HfO2/SiO2 (IL)/Si(110), Si atom (bonded to 1 H at 1.50 Å and 3 Si at 2.37 to 2.38 Å; 5.0 Å from the defect's centre; 0.6 Å into the Si from the Si/SiO2 interface at the channel's lower face) at interstitial H (charge +1; 1.5 Å into the amorphous SiO2 from the SiO2/HfO2 interface nearest the channel's lower face) in a stack; r2SCAN ΔSCF on HSE06 geometries (remark: atoms' shifts narrowly missed their lab check; one small model of the interface; the frozen core made Si's shifts 12% too large in test molecules); Si 2p core-level shift relative to the mean binding energy inside defect-free Si: 0.34 eV
a-InGaZnO4 cooled at a rate of 270 × 10¹² K/s, O atom (neighbours Ga at 1.90 Å (which has 4 O), Ga at 1.95 Å (4 O), Zn at 2.09 Å (4 O), In at 2.27 Å (2 O); 2.98 Å from the defect) at an O vacancy holding one H (charge -1; as H on metal; the missing O was bonded to 2 In and 2 Zn; nearest metals Zn at 1.7 Å, Zn at 1.9 Å, In at 2.7 Å, In at 2.7 Å and Ga at 3.2 Å); r2SCAN ΔSCF (remark: not checked against measurements; a learned potential made the glass; metals trap two of the electrons, and in HSE06 such forms are almost never as stable as charge +1; includes a lasting rearrangement of the glass; without the cell's charged background, about 0.2 eV higher per unit of positive charge); ΔBE(O 1s) relative to the O mean in the defect-free film: 0.81 eV
ZrBr3 adsorbed on Si-terminated ZrSi2(021) (axes c < a < b); r2SCAN+rVV10//rev-vdW-DF2 (remark: the same calculation in rev-vdW-DF2 missed its lab check); surface binding energy of the adsorbate, E_b (negative if bound): -3.59 eV; energy of formation from Zr(s), HBr(g) and H2(g): -6.71 eV
N on O's site in amorphous In-Zn oxide (In:Zn = 1:2), at an O site originally bonded to Zn at 1.86 Å, Zn at 1.90 Å, Zn at 1.90 Å; r²SCAN (remark: a learned potential made the glass; not checked against measurements, and a related check on crystals missed; the RPA puts such levels lower in energy; one site in one model); E_CBM - E(+/−): 0.23 eV
a free-standing (001) film of 4 cation layers cut from polar orthorhombic (Pca21) HfO2, polar axis c, in-plane lattice relaxed, with areas as cut, bare, faces named by its polarization as cut; HSE06 on r2SCAN+rVV10 geometries (remark: not checked against measurements); parent-crystal ΔE vs. bulk monoclinic (P21/c): 72.4 meV per cation
bare TiN(100), ordered monolayer of the phosphonic acid C12H11O3P (R-PO(OH)2 → RPO3H* + ½ H2, R = biphenyl-4-yl), 4.48 molecules per nm², 2 per cell; rev-vdW-DF2 (remark: this kind of calculation missed its lab check; such changes were mostly too negative); work function shift relative to the uncoated surface: -0.02 eV
gaseous Ir(CO), name: carbonyliridium; B2GP-PLYP-D3(BJ)//ωB97X-D3(BJ) (remark: not checked against measurements; includes a large, rough spin-orbit shift); vertical electron affinity: 1.33 eV; EA_adiab: 1.48 eV; vertical detachment energy of the anion: 1.52 eV
gas-phase dissociative ionization e⁻ + RuCp(CO) → Ru(CO) + Cp⁺ + 2 e⁻; B2GP-PLYP-D3(BJ)//ωB97X-D3(BJ) (remark: not checked against measurements); E_th (thermochemical, 0 K): 11.92 eV
the reaction TiI2* → TiI* + I* on Si-terminated C49-TiSi2(021) (axes a < c < b); harmonic transition-state theory on rev-vdW-DF2 (remark: this method missed its lab check on barriers); log10(k_f/s⁻¹) at 200 °C: 8.0; log10(k_f/s⁻¹) at 300 °C: 8.7; log10(k_f/s⁻¹) at 400 °C: 9.3; log10(k_rev/s⁻¹) at 300 °C, per site at unit coverages: 7.5
ring opening of adsorbed cyclo[C(O)CCHCHCCHCHCH2] to CCHCHCCHCHCH2CO* on Rh(211); rev-vdW-DF2 (remark: not checked against measurements); reaction energy relative to isolated adsorbed species, without coadsorbate interactions: -1.07 eV
bare Ru(0001), reaction MoO2Cl2 → MoOCl2* + O* (dissociative adsorption), 1.01 nm² cell; r2SCAN+rVV10 (remark: this method missed its lab check on barriers; a higher saddle may lie on the way; the saddle covers only a later part of the step; the saddle may be that of another motion); surface reaction barrier from the adsorbed reactant, E_act: 0.62 eV; transition-state energy relative to the separated reactants: -3.07 eV
clean (110) surface of NiAl, surface Ni atom (bonded to 6 Al and 4 Ni, and to 2 C of the adsorbate; level with the adsorbate-free surface's top heavy atom) beside intact adsorbed hexafluoroacetylacetone (enol), adsorbate coverage of 1.08 per nm²; r2SCAN+rVV10; smallest bonded Ni–Al distance: 2.33 Å; longest Ni–Al bond: 2.91 Å; shortest Ni–Ni bond length: 2.75 Å; length of the longest nickel–nickel bond: 3.01 Å; shortest Ni(surface)–C(adsorbate) bond length: 2.00 Å; distance from Ni to its farthest bonded C neighbour in the adsorbate: 2.07 Å
unsupported 7-cation-layer slab model of the (110) surface of cubic fluorite CeO2 (Fm-3m), uncovered surfaces; r2SCAN+rVV10 (remark: not checked against measurements); bond length averaged over cation layer 1 as counted from each of the two surfaces: 2.274 Å; bond length averaged over cation layer 2 as counted from each of the two surfaces: 2.352 Å; bond length averaged over cation layer 3 as counted from each of the two surfaces: 2.348 Å; bond length averaged over cation layer 4 as counted from each of the two surfaces: 2.353 Å
commensurately strained Al0.25Ga0.75N on (0001) GaN, N atom (bonded to 1 Al at 1.91 Å and 3 Ga at 1.95 to 1.96 Å; 3.9 Å from the defect's centre; 3.5 Å into the Al0.25Ga0.75N from the interface at the Ga face (0001) of GaN) at interstitial H (charge -1; 2.3 Å into the Al0.25Ga0.75N from the interface at the Ga face (0001) of GaN) in a stack; r2SCAN ΔSCF on HSE06 geometries (remark: atoms' shifts narrowly missed their lab check; one small model of the interface; the alloy is an ordered stand-in; includes this model's interface dipole); N 1s CLS vs. the mean BE in the defect-free GaN interior: -0.35 eV
sinoite (disilicon dinitride oxide), F at an interstitial site (F(i)), lowest-energy structure on the migration pathway; PBEsol (remark: not checked against measurements); lowest principal value of the elastic dipole tensor for q = -1, E_F = E_VBM (positive = expansive): 2.8 eV; elastic dipole P_mid (intermediate eigenvalue, positive for outward expansion of the crystal), charge -1, E_F = VBM: 4.7 eV; most positive principal value of the elastic dipole tensor for charge state -1, Fermi level pinned at the VBM (positive for an expansive defect): 11.4 eV
Si adatom on the Si/Zr-terminated (001) surface of CrB-type ZrSi, without surface reconstruction; PBEsol (remark: the same calculation in r2SCAN missed its lab check on pure metals' adatoms; this ideal face wouldn't be stable in equilibrium); migration energy along [100]: 1.16 eV; migration barrier perpendicular to [100]: 2.20 eV
gaseous CH3OO, name: methylperoxyl radical; r2SCAN-D4//ωB97X-D3(BJ) (remark: not checked against measurements); VIE: 10.36 eV; vertical electron affinity: 0.41 eV; vertical detachment energy of the anion: 1.23 eV
aluminum [Fm-3m], cleavage through a sheet of Bi on Al sites in the (111) plane, 3.63 Bi atoms/nm² (1 per 4 primitive surface cells), charge-neutral supercell, cleaved between atomic layers 2.30 Å apart; r2SCAN+rVV10 on r2SCAN geometries (remark: not checked against measurements; the guests' form in the crystal is probably only metastable); change in the work of rigid separation from the pure host value, per bismuth atom: -1.08 eV; rigid-block cohesive strength estimated at the separation of maximum traction in r2SCAN: 8.53 GPa; relative change in cohesive strength vs. the pure crystal (estimated at the r2SCAN peak-stress separation): -39.1 %
c-silicon, N at an interstitial site (N(i)); r2SCAN with HSE06 band edges (remark: a lower state may be missing); max. stable charge state q: 1 e; lowest stable charge state: -1 e
α-silicon nitride, substitutional Br impurity at the N site (Br(N)), Wyckoff position 6c, coordinated by 3 Si at an average distance of 1.73 Å; HSE06 (remark: a charge may not be stable); zero-phonon line (ZPL) for hole capture at q = -1: 3.67 eV; relaxation energy for hole capture in charge state -1: 1.12 eV; average vibrational quantum for hole capture by a center of charge -1: 65 meV; lower bound on the Huang–Rhys factor S for hole capture in charge state -1: 17.3; classical barrier for nonradiative hole capture in charge state -1: 1.45 eV; emission peak energy for radiative hole capture in charge state -1: 2.55 eV
[Hf(C4H3O6)(OH)3(H2O)]²⁻ in aqueous solution, octahedral, singlet, ligand bound by 1 alcohol O and 1 carboxyl O, protonated at alcohol O; ligand, in any protonation state: L-tartrate; B3LYP-D4/C-PCM with 12 explicit outer waters; mean bond length from Hf to the ligand's alcohol O: 2.074 Å; mean coordination bond length ⟨Hf–O(carboxyl)⟩: 2.254 Å; mean Hf–OH bond distance: 2.046 Å; Hf–water bond distance (avg.): 2.291 Å; count of donated hydrogen bonds to outer-sphere water: 3; number of H-bonds accepted by the solute from the outer waters: 10
atomic hydrogen on the bare Cu(110) surface, 0.93 adsorbates per nm²; r2SCAN+rVV10 (remark: this method missed its lab check); adsorption energy, negative when adsorption is favourable: -2.65 eV; adsorption energy referenced to half a gas-phase H2 molecule: -0.31 eV
lithium tantalate [R3c], structure type LiNbO3, compressive load ∥ [0001], other σ_ij = 0; r²SCAN (remark: past the first instability in r2SCAN); transverse strain ε_[2-1-10] under an applied compressive strain of 26%: 6.1 %; transverse strain ε_[2-1-10] under an applied compressive strain of 28%: 5.8 %; transverse strain ε_[2-1-10] under an applied compressive strain of 28.5%: 5.7 %; transverse strain ε_[2-1-10] under an applied compressive strain of 29%: 5.7 %; transverse strain ε_[2-1-10] under an applied compressive strain of 29.5%: 5.6 %; transverse strain ε_[2-1-10] under an applied compressive strain of 30%: 5.6 %
anatase titanium dioxide, substitutional Mn impurity at the Ti site (Mn(Ti)), most favourable atomic arrangement for each defect charge; r²SCAN (remark: the supercell may bias an open shell's anisotropy; not checked against measurements); lowest principal value of the elastic dipole tensor for q = -2, E_F = E_VBM (positive = expansive): 4.2 eV; elastic dipole P_mid (intermediate eigenvalue, positive for outward expansion of the crystal), charge -2, E_F = VBM: 10.8 eV; most positive principal value of the elastic dipole tensor for charge state -2, Fermi level pinned at the VBM (positive for an expansive defect): 10.8 eV